Computed values

MGGAC gives CaCuZnAl (space group R3m, no. 160) a N(E) within ~0.4 eV of EF of 0.376 states/eV per atom.

SG4 gives Tl at the Sn position (Tl_{Sn}) (site 2 of 3) in ordered Sn₀.₅Ge₀.₅Te (space group C2, no. 5) (1 of 9 replaced) (remark: doubtful: it includes the strain energy of another functional's geometry) a substitution energy E_sub of -0.14 eV.

PET-OMat-S (machine-learned potential) gives CoPdNi₂ (space group R3m, no. 160) a bulk modulus K of 188 GPa.

DFT (r2SCAN) gives Hf at the Ti position (Hf_{Ti}) in full-Heusler TiNi₂Sn (1 of 8 replaced) a N(E) within ~0.4 eV of EF of 0.599 states/eV per atom.

PET-OMAD-S (machine-learned potential) predicts that Pt₃AgAuCu₂ (space group P1, no. 1) has an average volume per atom of 14.5 Å3/atom.

hybrid DFT (HSE06) gives the (001) face of RuAl₁₂ (space group Im3̄, no. 204) (3.7 Å thick film) a theoretical E_gap of 0.00 eV.

TASK gives N at the O position (N_{O}) in KRhO₂ (space group R3̄m, no. 166) (25% N substitution) (remark: doubtful) a theoretical largest energy gap near the Fermi level of 0.626 eV.

DFT (PBEsol) gives S substituting for F (6-fold site) in Rb3NiF7 (space group P4/mbm) (1 in 28) a theoretical energy of the lowest unoccupied state relative to the highest occupied state of 0.000 eV.